{"formula": "V5Co7", "sg": "C2/m", "xc": "PBEsol", "⟨d_NN⟩ (Co site, 12-fold coordination) [Å]": 2.491}
{"formula": "Y5Rh2O12", "sg": "C2/m", "case": "at a pressure of 4 GPa", "xc": "PBEsol", "remark": "doubtful: the smearing may have much effect on the result", "maximum local spin moment [μB]": 0.634}
{"formula": "ordered ZnS0.5Se0.5", "sg": "R3m", "xc": "PBEsol", "crystallographic density D_x [g/cm^3]": 4.827, "average nearest-neighbor distance ⟨d_NN⟩ [Å]": 2.350, "lattice parameter a [Å]": 3.888, "unit-cell parameter c [Å]": 19.07, "shortest interatomic distance involving Zn [Å]": 2.317}
{"formula": "Ba4NiNbO8", "sg": "Cmmm", "xc": "SevenNet-0 (machine-learned potential)", "lowest zone-center optical phonon frequency (negative if imaginary) [cm^-1]": 75.24}
{"formula": "CuMn2InS4", "sg": "I-42m", "xc": "MS-PBEl", "remark": "doubtful", "hole effective mass (harmonic mean over directions) [m0]": 2.220}
{"formula": "PuSe2", "sg": "P4/nmm", "xc": "r2SCAN", "electronic DOS in a window of about ±0.2 eV centered on the Fermi energy [states/eV per atom]": 0.649, "spin polarization P close to the Fermi level [%]": 77.18, "maximum local spin moment [μB]": 5.018}
{"formula": "GdScSi", "sg": "I4/mmm", "case": "+1.5% biaxial strain in the (001) plane", "xc": "PBEsol", "net magnetization [μB/atom]": 2.62}
{"formula": "LaPdAl5", "sg": "P4/mmm", "xc": "BLYP", "formation energy [eV/atom]": -0.53}
{"formula": "Cr3Mn", "sg": "Cmcm", "xc": "PBEsol", "electronic DOS in a window of about ±0.2 eV centered on the Fermi energy [states/eV per atom]": 1.181}
{"formula": "Tl2Sc2Bi2S", "sg": "I4/mmm", "xc": "rVV10", "atomic volume [Å³ per atom]": 30.5}
{"formula": "V3Nb7", "sg": "C2/m", "xc": "SevenNet-l3i5 (machine-learned potential)", "formation energy [eV/atom]": 0.05}
{"formula": "Zr4TaN4", "sg": "I4/m", "case": "under biaxial strain of +1% in the (001) plane", "xc": "BEEF-vdW", "atomic volume [Å³ per atom]": 13.3}
{"formula": "HfSn2Te6", "sg": "C2/m", "xc": "MS-B86bl", "remark": "doubtful", "electronic DOS in a window of about ±0.2 eV centered on the Fermi energy [states/eV per atom]": 0.468}
{"formula": "HgZn4S2Te3", "sg": "Cm", "case": "under biaxial strain of -2.25% in the (001) plane", "xc": "PBEsol", "electron band mass [m0]": 0.08}
{"formula": "YAgAl", "sg": "Pnma", "xc": "PBEsol", "formation energy [eV/atom]": -0.46}
{"formula": "TiTaCo3Ir", "sg": "R3m", "xc": "HSE06", "net magnetization [μB/atom]": 0.96}
{"formula": "Cs2AgSiBr5Cl", "sg": "I4mm", "xc": "HSE06", "remark": "doubtful: this method may have relaxed the cell to another structure than the given one", "incompressibility [GPa]": 14}
{"formula": "LaCoIn4", "sg": "Cmcm", "xc": "SevenNet-l3i5 (machine-learned potential)", "atomic volume [Å³ per atom]": 23.5}
{"formula": "HfTiCoIn", "sg": "P4mm", "case": "+2% uniaxial deformation along [110]", "xc": "PBEsol+DMFT", "maximum long-time d-shell magnetic moment in the paramagnetic phase [μB]": 0.404, "largest instantaneous d-shell magnetic moment [μB]": 1.643, "m*/m_band": 1.338}
{"formula": "ZnGaAlS4", "sg": "I-4", "xc": "optB88-vdW", "hole effective mass (harmonic mean over directions) [m0]": 0.540}
{"formula": "RbGaBr6", "sg": "P1", "xc": "HSEsol", "theoretical band gap [eV]": 3.37}
{"formula": "TbYIn2Al4", "sg": "P4/mmm", "xc": "PBEsol", "elastic stiffness constant C13 [GPa]": 36.69, "elastic stiffness constant C33 [GPa]": 141.4, "elastic stiffness constant C44 [GPa]": 59.05, "maximum local spin moment [μB]": 5.905, "Poisson's ratio ν_H in the Hill approximation": 0.196, "longitudinal acoustic velocity (polycrystalline average) [km/s]": 4.989}
{"formula": "YMnGe2", "sg": "Cmcm", "xc": "MACE-MPA-0 (machine-learned potential)", "remark": "not the ground state", "lowest zone-center optical phonon frequency (negative if imaginary) [cm^-1]": -73.64}
{"formula": "LuFeSi", "sg": "P4/nmm", "xc": "r2SCAN", "atomic volume [Å³ per atom]": 16.5}